Simulation summary

Within transition-state theory on optB88-vdW//r²SCAN+rVV10 (no better than guessing on published processes), the initial uptake of bis(ethylbenzene)molybdenum after the inhibitor butanal (100 Pa; a layer with a one-molecule gap in each cell wherever it stays) on bare W(110) against amorphous Si3N4 having 4.3 NH2 and 4.3 NH sites per nm² (precursor partial pressure 10 Pa) (remark: r2SCAN+rVV10 missed its lab check on sticking probabilities; first steps on ideal surfaces, not a film's selectivity; one patch of a glass that a learned potential made; the slab has a lower form; this approach missed its lab check on selectivity; uptake on Si3N4 is rough; uptake on W(110) may be too high) is found to have a lg of the substrate-to-substrate uptake rate ratio, W(110) divided by Si3N4, T = 150 °C of 14.7, a lg of the substrate-to-substrate uptake rate ratio, W(110) divided by Si3N4, T = 250 °C of 13.1 and a lg of the substrate-to-substrate uptake rate ratio, W(110) divided by Si3N4, T = 350 °C of 11.4.